Simulation summary

compound  symmetry  system  theory  remark  Huang-Rhys parameter for charge state 0, from the relaxed geometry of charge state +1
alpha-quartz O2Si  P3221  F-for-O substitution, net spin 0 μB at charge +1 and 1 μB at charge 0  HSE06  one charge is never the lowest (negative U); one vibration describes it poorly; from an extrapolated curve; such values missed their lab check  82